{"compound": "Ag1 Cd1 Cu1 I4", "space_group": "C2", "method": "HSE06 hybrid DFT", "hole mass (harmonic mean over directions) [m_e]": 0.644, "energy of mixing from Ag2CdI4 and Cu2CdI4 in the I-42m structure [meV/atom]": -0.042}
{"compound": "GaAl4Sb5", "space_group": "I-4m2", "method": "r2SCAN meta-GGA", "hole mass (harmonic mean over directions) [m_e]": 0.173}
{"compound": "SrNiO₃ (strontium nickelate)", "space_group": "P6₃mc", "method": "r2SCAN+rVV10", "hole mass (harmonic mean over directions) [m_e]": 3.800}
{"compound": "Cl6 Mg1 Mn2", "space_group": "C2/m", "method": "HSE06 hybrid DFT", "remark": "not the ground state; doubtful", "hole mass (harmonic mean over directions) [m_e]": 2.410}
{"compound": "Ge1 Hf1 Ni1", "space_group": "F4̄3m", "method": "DFT-LDA", "hole mass (harmonic mean over directions) [m_e]": 0.533}
{"compound": "half-Heusler TiRhSb", "space_group": "F-43m", "method": "r2SCAN meta-GGA", "hole mass (harmonic mean over directions) [m_e]": 0.645}
{"compound": "Br4 Cs2 F2 Ge1", "space_group": "I4/mmm", "method": "r2SCAN meta-GGA", "remark": "doubtful", "hole mass (harmonic mean over directions) [m_e]": 1.155}
{"compound": "TiCl₂ (titanium dichloride)", "space_group": "R3m", "system": "2D sheet, 4L", "method": "r2SCAN+rVV10", "hole mass (harmonic mean over directions) [m_e]": 0.601}